AgCd2AlS4 [I-42m] / HSE06 / formation energy -0.8 eV/atom
Cu3ZnN [Pm-3m] / r²SCAN / net magnetic moment 0.0 μB/atom
YTa3N6 [P2_1/m] / QSGW with the vertex / band gap by QSGW with the vertex 1.14 eV / least direct gap by QSGW with the vertex 1.14 eV
ordered Hf0.5Zr0.5Os [Fm-3m], (1 0 0) facet / r²SCAN / surface energy 2.8 J/m2
TaSiAs [P4/nmm] / r²SCAN / bulk modulus 169 GPa
NiGeSb [P2_1/c] / r²SCAN / volume 18 Å³/atom
Ni6Zn3In [P21/m] / PBEsol / net magnetic moment 0.0 μB/atom
Ag4Al7 [C2/m] / r²SCAN / formation energy 0.0 eV/atom
Bi8Te3 [R-3m] / r²SCAN+rVV10 / volume 35 Å³/atom
ordered Mg0.25Cd0.75Se [P-43m] / HSE06 / complexity factor of the holes in HSE06 1.9 / hole mass in HSE06, in the lightest direction 0.86 mₑ / hole mass in HSE06, in the heaviest direction 0.86 mₑ / least vertical distance from the holes' band to the next, near its edge, in HSE06 0.00 eV / assured complexity factor of the holes in HSE06 1.9 / assured density-of-states mass of the holes in HSE06 1.32 mₑ
CaMg3Ag2 [P6/mmm] / r²SCAN / volume 23 Å³/atom
hexagonal Y2O2S, (01-11) facet / r²SCAN / ionization energy 5.4 eV